First-principles data

Calculations on a neutral Sn vacancy (site 2 of 2) in TiSn3O8 (Cmmm) (24-atom cell) with B3LYP yield a theoretical widest gap near the Fermi level of 2.423 eV and a theoretical gap between filled and empty levels of 0.000 eV.

Calculations on the (0001) surface of Na (P63/mmc) (15.5 Å film) with DFT (PBEsol) (remark: doubtful) yield a mean distance to the nearest neighbour of 3.657 Å and a shortest distance between two atoms of 3.657 Å.

Measurements on BaAl4 (I4/mmm) find a formation enthalpy of -28 kcal/mol (298 K). Calculations on BaAl4 (No. 139) with DFT (PBEsol) yield a formation energy of -0.24 eV/atom.

Measurements on Co (Fm-3m) find a mean surface energy of 1.95 J/m² (solid at melting point). Calculations on the (001) surface of Co (Fm-3m) (10.4 Å film) with DFT (PBE) (remark: doubtful: it includes the strain energy of another functional's geometry) yield a surface energy of 2.48 J/m2.

With PBEsol+D3, we obtain for a sheet of MgCdCl4 (C2/m) (1 layer) an electron affinity of 3.55 eV.

With DFT-LDA, we obtain for a B atom occupying a C lattice site (B_C) (site 2 of 2) in Pb3C2Ge (No. 156) (with 12.5% boron) a density of states within about 0.4 eV of the Fermi level of 0.135 states/eV per atom.

Measurements on CdSe (F-43m) find a band gap of 1.7 eV (zincblende, 300 K). Calculations on zinc-blende CdSe (F-43m) with DFT (PBE) yield a theoretical widest gap near the Fermi level of 0.482 eV and a theoretical gap between filled and empty levels of 0.482 eV.

Calculations on NbWTe4 (Cm) with vdW-DF-cx yield a density of states within about 0.2 eV of the Fermi level of 0.522 states/eV per atom.

With MACE-MPA-0 (machine-learned potential), we obtain for CoPtNiAl3 (No. 12) a lowest optical phonon at the zone centre (negative if imaginary) of 71.07 cm⁻¹.

Calculations on InAl2GaAs2Sb2 (No. 6) with DFT (PBEsol) yield a density of 4.837 g/cm³, a mean distance to the nearest neighbour of 2.535 Å, a lattice constant a of 6.963 Å, a lattice constant b of 4.254 Å, a lattice constant c of 7.324 Å and a β of the conventional cell of 90.04 °.

Calculations on a GaAl2As2P(11-20) slab (No. 156) (d_slab = 7.9 Å) with DFT (r2SCAN) yield a mean distance to the nearest neighbour of 2.382 Å, a distance between the film's outermost nuclei of 6.520 Å and a shortest distance between two atoms of 2.316 Å.

Calculations on a theta-Al2O3(001) slab (No. 12) (d_slab = 16.4 Å) with DFT-LDA yield an ionization energy of 6.97 eV.

With DFT (PBE), we obtain for a Bi4PO4Cl(010) slab (No. 12) (d_slab = 3.9 Å) a surface energy of 0.35 J/m2.

With DFT (PBEsol), we obtain for La2ScInO6 (No. 14) a density of 6.557 g/cm³, a mean distance to the nearest neighbour of 2.156 Å, a lattice constant a of 5.670 Å, a lattice constant b of 5.860 Å, a lattice constant c of 9.912 Å and a β of the conventional cell of 124.9 °.

Calculations on Cd3SSe2 (No. 164) with SCAN (remark: doubtful) yield a density of states within about 0.4 eV of the Fermi level of 0.084 states/eV per atom.

Calculations on Cd3ZnTe3S (No. 160) with Stillinger-Weber (force field) yield a bulk modulus of 50 GPa.

With DFT-LDA, we obtain for the (10-10) surface of GaSe (P63/mmc) (16.3 Å film) a density of states within about 0.2 eV of the Fermi level of 0.298 states/eV per atom.

Calculations on an ordered Na0.5Li2.5P(11-20) slab (No. 156) (d_slab = 10.8 Å) with DFT (PBEsol) yield a theoretical band gap of 1.14 eV.

With DFT (r2SCAN), we obtain for a TiS2(010) slab (No. 29) (d_slab = 11.8 Å) a surface energy of 0.37 J/m2.

With optB88-vdW, we obtain for Cs3KLi2La2Cl12 (No. 115) (remark: doubtful) a mean electron effective mass of 7.78 m_e.

With MACE-MPA-0 (machine-learned potential), we obtain for the (010) surface of CdZn4S4Te (R3m) (8.0 Å film) a surface energy of 0.23 J/m2.

With DFT-LDA, we obtain for the (110) surface of RhO2 (P42/mnm) (12.7 Å film) a work function of 6.80 eV.

With MACE-MPA-0 (machine-learned potential), we obtain for a Ta2VCN2(010) slab (No. 38) (d_slab = 8.9 Å) a surface energy of 2.65 J/m2.

Calculations on the (110) surface of HfW2CrN2 (P4mm) (4.3 Å film) with DFT (PBEsol) (remark: doubtful) yield a work function of 3.58 eV.

With DFT (PBEsol), we obtain for D024 HfPd3 (No. 194) a density of states within about 0.4 eV of the Fermi level of 0.150 states/eV per atom.

With DFT (PBE), we obtain for the (100) surface of Ni2Au (C2/m) (13.1 Å film) a mean distance to the nearest neighbour of 2.543 Å, a distance between the film's outermost nuclei of 10.98 Å and a shortest distance between two atoms of 2.475 Å.

Calculations on a Sc2O3(100) slab (No. 12) (d_slab = 11.3 Å) with PW91 yield an electron affinity of 2.78 eV.

With DFT (PBEsol), we obtain for the (001) surface of HfGe2 (Cmcm) (9.4 Å film) a work function of 4.29 eV.

With PET-MAD-S 1.6 (machine-learned potential), we obtain for a Te-I(0001) slab (d_slab = 9.9 Å) a surface energy of 0.43 J/m2.

With DFT (PBE), we obtain for a neutral vacant O site (Va_O) in corundum-type In2O3 (30-site supercell) a mean outward shift of the defect site's first shell of neighbours of -0.051 Å and a largest shift of a host atom of 0.205 Å.

Calculations on Mo2RuIrO8 (P2/m) with DFT (PBEsol) yield a density of states within about 0.4 eV of the Fermi level of 0.539 states/eV per atom.

With SevenNet-l3i5 (machine-learned potential), we obtain for a neutral vacant Si site (Va_Si) (site 4 of 5) in ordered Si2.5Ge1.5C (No. 8) (relative to the pure elements, supercell of 30 atoms) (remark: doubtful: it relaxed to a cell whose proportions differ from the given one's by over 8%) a formation energy of 1.00 eV.